Computed values

formula  symmetry  theory  vt (polycrystal) [km s⁻¹]  elastic-constant Debye temperature TD [K]
IrPd3  Pm-3m  PET-OMAD-S (machine-learned potential)  2.523  346.2
Al8Os3Ru  Immm, No. 71  PET-OMAD-S (machine-learned potential)  3.593  494.9